Crystal & System & Functional & Remark & Minimum segregation energy over all sites, relative to the most stable bulk Rh site (negative if bound) [eV] \\
\hline
Co at the Σ9 symmetric tilt GB in fcc Rh with boundary plane (221) and tilt axis [1$\bar{1}$0] & 1.15 solute atoms per nm² & GGA-PBEsol & the same calculation in r2SCAN missed its lab check & -0.17 \\